Relaxed structures from a DFT study of interstitial O near the interface of SiO2 on Si0.5Ge0.5(001) strained to Si

They can include metastable forms and reference structures, such as a clean host or a free molecule. Learned potentials proposed many of the starting structures, and made any amorphous part.

A periodic cell (Ge88H12O139Si178), relaxed in HSE06:
417
Lattice="10.8886 10.8886 0 -10.8886 10.8886 0 0.5626 0.159 30.5215" pbc="T T T"
O -8.022 8.15 0.145
O 2.86 8.143 0.173
O -2.521 2.658 0.286
O -2.504 13.53 0.285
Si 1.696 7.061 0.623
Si -6.95 9.304 0.64
Si -6.494 15.044 0.643
Si 1.7 17.954 0.577
Si 3.943 9.292 0.656
Si 1.322 12.007 0.693
Si -9.565 12.09 0.708
Si 4.385 15.065 0.652
Si -3.406 7.285 0.839
Si -1.762 9.016 0.837
Si -3.598 12.401 0.769
Si 7.277 12.418 0.787
Si -1.451 14.668 0.84
Si -3.382 18.223 0.795
Si -1.754 19.994 0.755
Si -1.448 3.766 0.869
Si 2.814 5.391 1.904
Si 2.808 16.303 1.9
Ge -5.281 8.208 1.972
Ge 0.139 8.178 2.025
Ge 5.625 8.205 1.969
Si 2.82 10.834 2.042
Si -8.081 10.85 2.019
Ge -5.177 13.658 2.04
Ge 5.694 13.668 2.049
Si -2.584 16.362 2.025
Ge 0.13 19.098 1.951
Si -2.579 5.451 2.063
Si -2.603 10.796 2.132
Si 8.282 10.812 2.138
Ge 0.139 13.495 2.116
Ge 0.122 2.612 2.173
Ge 4.209 6.758 3.339
Ge 4.198 17.656 3.346
Si 1.541 4.06 3.403
Si -9.405 9.522 3.429
Ge -6.676 12.262 3.366
Ge 4.211 12.262 3.378
Si 1.541 14.944 3.377
Ge -1.175 17.668 3.435
Si -3.892 4.119 3.496
Ge -1.176 6.75 3.483
Si -4.009 9.536 3.495
Si 1.492 9.52 3.46
Si 6.882 9.54 3.495
Ge -1.245 12.155 3.538
Si -3.885 15.022 3.475
Ge 9.629 12.149 3.569
Si -8.025 8.168 4.77
Si -2.588 8.177 4.815
Si 2.876 8.157 4.778
Si -8.002 13.636 4.806
Si -2.564 13.638 4.847
Si 2.879 13.642 4.802
Ge -5.328 16.305 4.844
Ge 0.18 16.26 4.838
Ge 5.554 16.311 4.847
Si -2.582 19.068 4.805
Si -2.576 2.742 4.874
Ge 0.186 5.358 4.878
Ge 0.145 10.803 4.929
Ge -5.355 10.886 4.874
Ge 5.536 10.886 4.879
Ge 0.149 21.678 4.928
Ge -3.917 6.806 6.24
Ge 1.573 6.788 6.238
Si -6.736 9.509 6.224
Si 4.158 9.505 6.228
Ge -9.34 12.246 6.233
Ge -3.918 12.266 6.247
Ge 1.547 12.254 6.235
Si -1.225 14.947 6.247
Si -6.696 14.963 6.244
Si 4.187 14.967 6.242
Ge -3.91 17.694 6.232
Ge 1.565 17.675 6.222
Si -1.228 4.047 6.269
Si -1.279 9.484 6.274
Ge 6.963 12.258 6.266
Si -1.278 20.365 6.276
Si -2.58 5.396 7.631
Ge -5.321 8.206 7.636
Ge 0.144 8.16 7.638
Ge 5.576 8.201 7.636
Si -8.042 10.842 7.643
Si 2.846 10.844 7.639
Si -2.576 16.283 7.624
Ge 0.144 19.04 7.638
Ge 0.155 2.721 7.671
Si 2.88 5.406 7.665
Si 8.296 10.849 7.66
Si -2.595 10.857 7.655
Ge 0.152 13.624 7.663
Ge -5.3 13.651 7.652
Ge 5.579 13.653 7.656
Si 2.873 16.299 7.659
Ge -1.24 6.766 9.037
Si 1.511 9.515 9.04
Ge -6.702 12.245 9.02
Ge 4.18 12.246 9.022
Ge -1.24 17.649 9.039
Si 1.511 20.398 9.04
Si 1.547 4.063 9.055
Ge 4.208 6.807 9.072
Si -3.942 9.538 9.051
Si 6.95 9.531 9.056
Ge -1.257 12.239 9.072
Ge 9.633 12.229 9.079
Si -3.899 14.971 9.053
Si 1.544 14.957 9.053
Si 6.984 14.971 9.054
Ge 4.201 17.697 9.07
Ge 0.153 5.38 10.45
Si -2.594 8.167 10.399
Si 8.296 8.159 10.403
Ge 5.559 10.889 10.446
Si 2.848 8.206 10.458
Ge 0.143 10.838 10.468
Ge -5.329 10.89 10.45
Si -8.001 13.626 10.452
Si -2.589 13.642 10.482
Si 2.881 13.628 10.451
Si 8.298 13.64 10.477
Ge -5.271 16.301 10.469
Ge 0.152 16.268 10.457
Ge 5.612 16.304 10.466
Si 2.845 19.093 10.463
Ge 0.145 21.717 10.472
Si -1.292 9.486 11.807
Si 9.598 9.477 11.811
Si -6.725 9.576 11.849
Si 4.163 9.579 11.847
Si -1.23 4.072 11.871
Si 4.227 4.072 11.857
Ge -3.881 6.809 11.87
Ge 1.543 6.772 11.852
Ge -9.323 12.231 11.85
Ge 1.561 12.236 11.854
Ge -3.975 12.29 11.886
Ge 6.913 12.287 11.881
Si -1.227 14.959 11.88
Si 4.221 14.962 11.854
Ge -3.879 17.693 11.877
Ge 1.54 17.661 11.861
Ge 0.176 2.723 13.241
Ge 0.067 8.121 13.202
Ge -5.312 8.244 13.191
Ge 5.575 8.246 13.187
Si -2.658 10.804 13.175
Si 8.23 10.801 13.17
Ge 0.064 19.006 13.216
Si -2.543 5.416 13.284
Si 2.921 5.407 13.254
Si -8.019 10.886 13.325
Si 2.868 10.888 13.324
Ge 0.177 13.612 13.256
Si -2.54 16.301 13.294
Si 2.92 16.292 13.259
Ge -5.335 13.686 13.378
Ge 5.551 13.686 13.367
Si 1.46 9.447 14.546
Ge -1.28 12.14 14.506
Ge 9.612 12.139 14.493
Si 1.591 4.063 14.63
Ge 4.263 6.857 14.619
Si 1.595 14.952 14.644
Ge 4.264 17.74 14.622
Si 1.461 20.337 14.551
Si -3.977 9.541 14.654
Si 6.911 9.541 14.651
Si -3.868 15.037 14.739
Si 7.016 15.036 14.725
Ge -1.249 6.787 14.752
Ge -6.723 12.286 14.828
Ge 4.166 12.291 14.823
Ge -1.25 17.67 14.769
Si 0.055 10.725 15.859
Si 10.942 10.732 15.857
Si 8.374 13.551 15.939
Si 2.802 8.175 15.964
Si -2.512 13.55 15.964
Si 2.801 19.06 15.963
Ge 0.251 5.386 16.058
Ge -5.067 5.715 16.111
Ge 5.824 5.729 16.11
Si -2.63 8.246 16.069
Si 8.25 8.247 16.076
Ge 0.252 16.268 16.078
Si 3.006 2.998 16.211
Ge -5.265 10.884 16.17
Ge 5.625 10.89 16.162
Si 3.018 13.887 16.224
O 1.079 0.893 16.578
O 1.093 11.773 16.568
Si -0.815 3.623 17.211
Si -0.797 14.493 17.234
Si 4.232 4.608 17.331
Si -6.907 9.603 17.35
Si 3.979 9.62 17.344
Si 9.433 9.767 17.349
Si 1.833 6.577 17.373
Si -1.449 9.756 17.357
Si -3.569 12.057 17.415
Si 7.32 12.069 17.4
Si 4.236 15.498 17.358
Si 1.833 17.47 17.382
Si 0.794 2.022 17.705
O 2.286 2.671 17.702
Si 0.813 12.887 17.71
O 2.302 13.541 17.711
Ge -3.939 7.185 17.761
Ge 6.932 7.206 17.776
O 3.073 5.638 17.888
O -2.466 10.938 17.898
O 8.417 10.948 17.892
O 3.073 16.533 17.901
H -7.817 10.56 18.034
H 3.065 10.581 18.018
H -1.259 4.03 18.556
O -5.861 14.854 18.596
H -1.21 14.894 18.589
O 5.024 14.879 18.641
O 1.106 7.2 18.686
O -0.889 8.952 18.672
O -4.068 12.908 18.716
O 6.824 12.93 18.693
O 1.113 18.111 18.692
O -0.888 19.861 18.666
Si -5.541 8.56 18.876
Si 5.319 8.577 18.889
O 0.303 1.252 19.037
O 0.342 12.095 19.038
Si -4.543 14.319 19.349
O -3.317 15.387 19.349
O -3.34 4.498 19.443
Si -0.241 7.67 19.429
Si 6.333 14.306 19.384
Si -0.241 18.58 19.424
O -1.285 6.421 19.472
O -1.28 17.326 19.453
Si -2.87 6.051 19.646
Si -2.858 16.93 19.629
O -4.944 9.868 19.689
O 5.918 9.864 19.734
O -6.098 7.548 20.047
O 4.719 7.558 20.031
Si 0.068 1.269 20.629
Si 0.065 12.129 20.624
O 0.192 8.148 20.91
O 5.872 13.977 20.878
O -4.998 14.088 20.864
O 0.173 19.064 20.909
O -1.523 12.074 20.989
O 9.382 12.102 21.046
O 0.732 2.627 21.157
O -3.158 6.405 21.215
Si 5.678 10.398 21.248
Si -5.241 10.457 21.171
O -10.133 10.805 21.21
O 0.73 10.782 21.245
O -6.183 11.761 21.205
O 0.713 13.496 21.153
O -3.125 17.193 21.22
O 4.697 11.67 21.362
O 3.312 3.026 21.54
O 3.297 13.85 21.543
Si -6.317 7.742 21.643
Si 4.572 7.671 21.642
Si -6.112 13.293 21.713
O -3.827 10.882 21.796
O 7.105 10.851 21.819
Si 4.758 13.234 21.768
O 1.608 4.987 21.924
Si 0.069 9.44 21.87
O 1.632 15.854 21.904
Si 0.115 20.362 21.869
O 3.053 7.289 22.028
O -6.022 9.297 21.997
O 3.066 18.163 21.98
Si 1.824 3.372 22.072
O 4.986 9.181 22.073
O -1.514 9.705 22.096
Si -2.277 11.13 22.082
Si 8.637 11.159 22.145
Si 1.813 14.234 22.065
O 9.441 9.758 22.192
O 5.525 6.635 22.418
O -5.317 6.851 22.533
Si -3.843 6.223 22.675
Si -3.85 17.035 22.663
Si 2.349 6.088 22.846
Si 2.366 16.971 22.813
O -3.951 4.669 23.107
O -5.573 13.424 23.232
O -3.837 15.509 23.225
O 0.91 20.076 23.237
O 0.791 9.164 23.277
O 5.273 13.456 23.289
O -2.15 11.816 23.526
O 1.549 2.829 23.565
O 3.491 5.251 23.629
O 8.701 11.865 23.585
O 1.528 13.71 23.56
O 3.508 16.161 23.62
O -3.193 18.016 23.773
O -3.059 7.011 23.851
O 1.384 17.599 23.922
O 1.352 6.703 23.95
Si -4.616 14.387 24.115
Si 6.222 14.493 24.094
H 1.969 3.252 24.317
H 1.958 14.124 24.312
Si 0.722 18.985 24.408
Si 0.717 8.089 24.475
O -0.829 18.688 24.62
O -0.799 7.807 24.877
O -3.615 13.434 24.946
O 7.33 13.665 24.913
Si -2.771 12.056 24.984
Si 8.066 12.236 25.011
Si -2.325 18.415 25.073
Si 3.958 5.1 25.155
Si -2.251 7.252 25.231
O -5.551 15.169 25.178
O 5.33 15.282 25.189
Si 3.899 16.013 25.168
O -3.716 10.794 25.41
O 6.971 11.117 25.467
O 2.747 4.257 25.835
O 4.176 6.556 25.796
O 1.498 8.658 25.75
O 2.718 15.078 25.791
O 1.361 19.521 25.772
O 8.066 8.832 25.882
O 4 17.453 25.874
O -2.126 5.842 26.033
O -1.503 12.187 25.979
O 9.308 12.368 26.038
O -2.381 17.192 26.116
O -2.935 8.376 26.18
O -5.455 8.812 26.21
O 5.516 8.838 26.171
Si -4.019 9.555 26.416
Si 6.842 9.766 26.356
H -8.084 10.624 26.361
H 2.818 10.623 26.593
O 0.815 13.42 26.645
O 0.783 2.689 26.676
O -1.606 14.927 26.794
Si 4.668 7.644 26.882
Si -6.357 7.665 26.934
Si -8.755 9.451 26.932
Si 2.226 9.347 27.012
Si 2.053 3.58 27.127
Si -0.602 12.806 27.149
Si 2.01 14.415 27.088
Si -0.717 2.254 27.155
Si -1.963 16.405 27.435
O -1.496 3.638 27.507
Si -1.891 5.215 27.507
O 3.372 8.328 27.546
O -7.642 8.429 27.557
O -7.716 13.543 27.826
O 3.134 13.549 27.846
O -3.991 10.183 27.914
O 6.881 10.245 27.906
O -1.443 14.014 27.909
O -5.514 15.052 27.949
O -5.489 6.847 28.041
O 5.533 6.844 27.995
O 5.32 15.057 27.955
O 1.51 15.617 28.025
O 1.071 20.838 28.048
O 1.627 4.763 28.125
O -0.679 6.051 28.214
O 1.186 9.596 28.222
O -0.686 17.055 28.197
O -3.268 5.391 28.329
O -0.375 11.699 28.283
O -5.49 12.358 28.301
O 10.359 12.08 28.372
O 5.355 12.379 28.353
O -3.212 16.273 28.434
Si -6.281 13.742 28.535
Si 4.556 13.76 28.566
Si -4.808 16.35 28.633
Si 6.04 16.36 28.615
Si -4.715 11.122 29.012
Si 6.151 11.143 29.035
Si 0.569 16.443 29.035
Si 0.59 5.534 29.086
Si 0.212 10.476 29.149
Si 11.012 10.764 29.073
O 9.902 9.753 29.698
O 1.484 17.571 29.75
O 1.429 6.7 29.822
O -0.959 9.546 29.759
O -5.768 10.213 29.844
H -3.1 7.217 29.923
O 5.119 10.201 29.854
H -3.134 18.167 29.89
O -3.608 11.778 29.98
O 7.259 11.795 30.002
O -0.001 4.486 30.149
H 2.466 12.953 30.13
O -6.482 14.072 30.107
O 4.335 14.107 30.133
O -0.031 15.442 30.13
H 2.493 2.238 30.233
O 5.759 5.41 30.225
O 5.783 16.283 30.22
O -9.935 11.207 30.382
O 0.955 11.041 30.464

A periodic cell (Ge88H12O139Si178, charge -1, net moment 1 μB), relaxed in HSE06:
417
Lattice="10.8886 10.8886 0 -10.8886 10.8886 0 0.5626 0.159 30.5215" pbc="T T T"
O -8.034 8.172 0.161
O 2.891 8.161 0.156
O -2.505 2.669 0.293
O -2.508 13.558 0.262
Si 1.724 7.085 0.601
Si -6.944 9.319 0.632
Si 3.963 9.32 0.635
Si 4.446 15.031 0.649
Si -6.434 15.061 0.585
Si 1.673 17.997 0.609
Si -1.714 9.111 0.745
Si -9.544 12.118 0.709
Si 1.328 12.108 0.653
Si -3.361 7.355 0.794
Si -3.582 12.415 0.756
Si 7.311 12.414 0.802
Si -1.433 14.67 0.833
Si -3.357 18.233 0.787
Si -1.727 20.002 0.78
Si -1.441 3.793 0.861
Si 2.861 5.41 1.862
Ge -5.258 8.225 1.949
Si 2.817 16.289 1.851
Si -2.571 5.497 2.031
Ge 0.155 8.225 1.972
Ge 5.647 8.229 1.953
Si -8.066 10.869 2.022
Si 2.81 10.874 1.992
Ge -5.161 13.674 2.024
Si -2.558 16.376 2.018
Ge 0.148 19.134 2.014
Si -2.578 10.82 2.121
Ge 0.131 13.507 2.142
Ge 5.734 13.667 2.079
Ge 0.139 2.643 2.165
Si 8.317 10.824 2.161
Ge -6.679 6.766 3.306
Ge 4.231 6.777 3.321
Si 1.576 4.089 3.375
Ge -1.158 6.794 3.443
Si 1.508 9.547 3.428
Ge -6.659 12.284 3.359
Ge 4.213 12.268 3.365
Si 1.551 14.962 3.368
Si -3.861 4.152 3.492
Si -9.381 9.56 3.458
Si -3.992 9.555 3.475
Si 6.898 9.552 3.496
Si -3.868 15.036 3.462
Ge -1.168 17.679 3.451
Ge -1.242 12.163 3.553
Ge 9.66 12.176 3.576
Ge 0.204 5.391 4.841
Si -8 8.173 4.759
Si -2.575 8.195 4.799
Si 2.889 8.179 4.754
Si -7.988 13.658 4.796
Si -2.559 13.652 4.85
Si 2.888 13.655 4.792
Ge -5.313 16.321 4.832
Ge 0.196 16.271 4.841
Ge 5.562 16.327 4.833
Si -2.575 19.079 4.814
Si -2.551 2.77 4.871
Ge 0.162 10.808 4.921
Ge -5.339 10.9 4.861
Ge 5.54 10.896 4.871
Ge 0.168 21.71 4.949
Ge -3.906 6.821 6.226
Ge 1.585 6.809 6.219
Si -6.717 9.519 6.214
Si 4.166 9.516 6.221
Ge -9.319 12.276 6.243
Ge -3.912 12.277 6.247
Ge 1.557 12.265 6.228
Si -6.683 14.982 6.236
Si -1.214 14.957 6.247
Si 4.197 14.978 6.232
Ge -3.904 17.704 6.236
Ge 1.58 17.69 6.218
Si -1.202 4.077 6.255
Si -1.268 9.493 6.267
Ge 6.973 12.277 6.25
Si -1.267 20.383 6.276
Si -2.569 5.41 7.621
Ge -5.306 8.216 7.632
Ge 0.152 8.167 7.632
Ge 5.578 8.212 7.636
Si -8.026 10.852 7.637
Si -2.586 10.865 7.65
Si 2.853 10.853 7.635
Ge -5.297 13.661 7.649
Ge 5.588 13.664 7.647
Si -2.569 16.291 7.625
Ge 0.154 19.053 7.634
Ge 0.166 2.748 7.672
Si 2.885 5.423 7.654
Si 8.3 10.866 7.655
Ge 0.159 13.628 7.661
Si 2.882 16.308 7.654
Ge -1.233 6.775 9.036
Si 1.516 9.522 9.037
Ge -6.694 12.254 9.021
Ge 4.189 12.254 9.016
Si 1.551 14.964 9.049
Si 6.994 14.98 9.046
Ge -1.232 17.66 9.035
Si 1.52 20.41 9.035
Si 1.556 4.083 9.057
Ge 4.209 6.817 9.071
Si -3.931 9.546 9.05
Si 6.954 9.544 9.052
Ge -1.251 12.244 9.071
Ge 9.638 12.246 9.072
Si -3.894 14.977 9.051
Ge 4.211 17.705 9.065
Si -2.588 8.171 10.402
Si 8.299 8.169 10.399
Ge 5.561 10.897 10.447
Si 2.887 13.633 10.448
Ge 0.156 5.391 10.456
Si 2.847 8.212 10.46
Ge 0.145 10.839 10.468
Ge -5.321 10.895 10.45
Si -7.999 13.634 10.451
Si -2.587 13.644 10.479
Si 8.299 13.647 10.478
Ge -5.271 16.305 10.464
Ge 0.156 16.273 10.451
Ge 5.618 16.308 10.463
Si 2.85 19.098 10.458
Ge 0.148 21.729 10.464
Si -1.287 9.487 11.814
Si 9.602 9.487 11.807
Si -6.722 9.581 11.847
Si 4.163 9.584 11.847
Ge 1.566 12.237 11.85
Si -1.228 4.076 11.874
Si 4.226 4.077 11.857
Ge -3.879 6.811 11.871
Ge 1.54 6.783 11.864
Ge -9.323 12.238 11.85
Ge -3.968 12.289 11.891
Ge 6.914 12.292 11.887
Si -1.228 14.963 11.873
Si 4.226 14.966 11.854
Ge -3.88 17.699 11.87
Ge 1.544 17.664 11.857
Ge 0.173 2.724 13.247
Ge 0.065 8.128 13.223
Ge -5.316 8.243 13.19
Ge 5.571 8.245 13.185
Si -2.654 10.802 13.185
Si 8.231 10.802 13.174
Ge 0.175 13.611 13.246
Ge 0.066 19.01 13.209
Si -2.544 5.414 13.289
Si 2.919 5.408 13.258
Si -8.021 10.887 13.323
Si 2.866 10.889 13.327
Si -2.545 16.302 13.286
Si 2.92 16.293 13.258
Ge -5.34 13.684 13.373
Ge 5.546 13.687 13.377
Ge -1.27 12.139 14.511
Ge 9.611 12.139 14.503
Si 1.588 4.064 14.636
Ge 4.257 6.861 14.624
Si 1.46 9.459 14.566
Si 6.909 9.533 14.649
Si 1.589 14.947 14.636
Ge 4.26 17.742 14.627
Si 1.463 20.335 14.552
Si -3.982 9.534 14.657
Si -3.876 15.035 14.729
Si 7.015 15.036 14.734
Ge -1.256 6.783 14.765
Ge -6.726 12.284 14.829
Ge 4.155 12.288 14.835
Ge -1.254 17.674 14.757
Si 0.043 10.72 15.886
Si -2.524 13.546 15.949
Si 0.049 21.608 15.86
Si 2.797 8.176 15.979
Si 8.37 13.547 15.954
Si 2.798 19.06 15.974
Ge 0.246 5.379 16.07
Ge -5.08 5.71 16.117
Ge 5.814 5.719 16.106
Si -2.66 8.223 16.082
Si 8.239 8.231 16.076
Ge 0.244 16.267 16.059
Si 3 2.992 16.216
Ge -5.273 10.875 16.172
Ge 5.62 10.878 16.16
Si 2.984 13.875 16.235
O 1.079 0.873 16.588
O 1.047 11.744 16.669
Si -0.81 3.607 17.224
Si -0.826 14.511 17.219
Si 4.223 4.605 17.335
Si 9.426 9.746 17.349
Si 4.218 15.483 17.349
Si 1.82 6.577 17.388
Si -6.907 9.598 17.37
Si 3.989 9.608 17.361
Si -1.476 9.734 17.355
Si -3.576 12.051 17.404
Si 7.311 12.05 17.401
Si 1.82 17.459 17.378
Si 0.794 2 17.717
O 2.284 2.655 17.706
O 2.258 13.556 17.723
Ge -3.966 7.171 17.789
Ge 6.933 7.172 17.78
Si 0.764 12.907 17.762
O 3.063 5.637 17.893
O -2.478 10.93 17.893
O 8.415 10.933 17.886
O 3.062 16.524 17.893
H -7.821 10.563 18.037
H 3.081 10.575 18.035
H -1.236 4.012 18.573
O 5.01 14.849 18.617
O -5.866 14.859 18.598
H -1.271 14.944 18.553
O 1.091 7.194 18.703
O -0.908 8.936 18.668
O -4.076 12.905 18.697
O 6.794 12.89 18.696
O 1.083 18.077 18.686
O -0.905 19.832 18.663
Si -5.564 8.546 18.917
Si 5.331 8.55 18.899
O 0.31 1.225 19.049
O 0.257 12.199 19.119
O -3.342 4.457 19.383
Si -0.268 7.656 19.437
Si -4.573 14.289 19.368
Si 6.317 14.281 19.369
O -3.351 15.36 19.428
Si -0.26 18.556 19.433
O -1.304 6.4 19.459
O -1.307 17.309 19.488
Si -2.88 6.002 19.652
O 5.955 9.823 19.741
Si -2.885 16.91 19.666
O -4.963 9.833 19.755
O 4.718 7.535 20.036
O -6.145 7.517 20.056
Si 0.012 1.244 20.633
Si -0.012 12.145 20.711
O -5.079 13.978 20.849
O 0.13 8.133 20.926
O 5.857 13.994 20.869
O 0.179 19.051 20.902
O 9.314 12.042 20.994
O -1.59 12.085 21.114
O 0.604 2.629 21.177
O -3.148 6.27 21.237
Si -5.283 10.403 21.246
Si 5.65 10.393 21.234
O -10.182 10.798 21.246
O 0.656 10.761 21.235
O -3.174 17.217 21.241
O -6.277 11.672 21.258
O 4.679 11.674 21.259
O 0.648 13.47 21.314
O 3.195 2.966 21.404
O 3.275 13.847 21.493
Si 4.529 7.677 21.644
Si -6.34 7.656 21.667
Si -6.24 13.234 21.682
Si 4.731 13.223 21.732
O 1.565 4.983 21.879
Si 0.003 9.429 21.887
O 7.052 10.84 21.871
O -3.891 10.886 21.877
Si 0.076 20.333 21.88
Si 1.754 3.365 22.029
O 3.002 7.287 21.992
O 4.906 9.202 22.049
O 1.583 15.778 22.042
O 3.046 18.075 22.007
O -6.025 9.204 22.052
O -1.578 9.687 22.127
O 9.385 9.7 22.145
Si 8.604 11.114 22.131
Si -2.338 11.116 22.199
Si 1.832 14.162 22.167
O -5.325 6.725 22.495
O 5.492 6.683 22.46
Si -3.854 6.106 22.693
Si -3.906 16.998 22.679
Si 2.278 6.096 22.811
Si 2.357 16.909 22.899
O -3.966 15.437 23.111
O -3.94 4.563 23.18
O -5.812 13.463 23.217
O 0.748 9.17 23.283
O 5.251 13.376 23.251
O 0.843 20.042 23.258
O 1.547 2.838 23.537
O 3.421 5.283 23.611
O 8.762 11.827 23.56
O -2.211 11.729 23.673
O 1.872 13.591 23.655
O 3.525 16.123 23.674
O -3.081 6.947 23.836
O 1.259 6.7 23.897
O -3.212 17.844 23.867
O 1.39 17.589 23.987
Si -4.768 14.378 24.055
Si 6.193 14.362 24.124
H 1.101 13.313 24.184
H 1.976 3.274 24.277
Si 0.675 18.955 24.443
Si 0.665 8.089 24.476
O -0.876 18.644 24.641
O -0.855 7.83 24.882
O -3.81 13.388 24.852
O 7.241 13.445 24.938
Si 8.128 12.102 25.012
Si 3.894 5.147 25.137
Si -2.997 12.004 25.07
O -5.606 15.238 25.138
Si -2.3 7.245 25.221
O 5.306 15.137 25.221
Si 3.918 15.96 25.221
Si -2.281 18.103 25.169
O -4 10.733 25.335
O 0.025 12.744 25.42
O 7.238 10.817 25.467
O 1.481 8.602 25.748
O 2.701 4.278 25.815
O 4.091 6.592 25.805
O 4.147 17.428 25.842
O 1.292 19.54 25.796
O -2.14 5.841 26.032
O 9.366 12.362 26.018
O 2.73 15.22 25.986
O -2.105 16.716 25.968
O -3.038 8.358 26.133
O 8.019 8.374 26.146
O 5.503 8.829 26.219
O -5.56 8.819 26.323
O -2.046 12.131 26.322
Si -4.115 9.539 26.416
Si 6.946 9.547 26.436
H -8.008 10.514 26.428
H 2.875 10.591 26.436
O 0.8 2.687 26.703
Si 4.623 7.645 26.911
Si -0.697 13.002 26.911
Si -6.384 7.601 26.99
Si 2.211 9.394 26.958
Si 2.124 20.27 26.97
Si 2.078 3.576 27.127
Si -0.703 2.254 27.16
O 0.797 13.8 27.222
O -1.582 14.403 27.238
Si 2.165 14.545 27.331
Si -1.802 15.974 27.384
O -1.494 3.638 27.499
Si -1.857 5.226 27.5
O 3.332 8.363 27.567
O 3.152 19.159 27.591
O -7.664 13.541 27.776
O 3.313 13.527 27.85
O -3.977 10.16 27.913
O -5.439 15.024 27.899
O 5.521 6.803 27.974
O 6.994 10.131 27.956
O 5.5 15.024 27.976
O -0.504 16.753 28.033
O -5.492 6.817 28.107
O 1.15 9.802 28.102
O 1.084 20.839 28.076
O 1.689 4.735 28.168
O -0.604 6.047 28.154
O -0.487 11.925 28.186
O -5.464 12.344 28.286
O 5.538 12.337 28.284
O -3.125 16.255 28.307
O -3.186 5.461 28.382
O 10.356 12.08 28.381
O 1.994 15.758 28.41
Si -6.232 13.74 28.493
Si 4.735 13.712 28.545
Si -4.709 16.324 28.559
Si -4.774 5.473 28.654
Si 0.159 10.723 28.999
Si -4.692 11.111 28.999
Si 6.251 11.09 29.026
Si 0.631 5.539 29.073
Si 11.026 10.774 29.087
Si 0.688 16.419 29.082
O -0.934 9.721 29.697
O 9.925 9.766 29.729
O 1.456 6.717 29.805
O -5.765 10.218 29.835
O 5.157 10.208 29.835
H -3.09 7.275 29.889
O 1.292 17.712 29.864
H -3.071 18.158 29.875
O 7.325 11.742 30.036
O -3.609 11.768 29.995
O -0.003 4.519 30.14
O 4.543 14.01 30.13
O -6.452 14.094 30.062
O 0.023 15.403 30.139
H 2.534 2.262 30.241
H 2.542 13.172 30.23
O -5.011 16.267 30.167
O 0.97 11.241 30.314
O 5.852 16.273 30.26
O -9.919 11.24 30.387
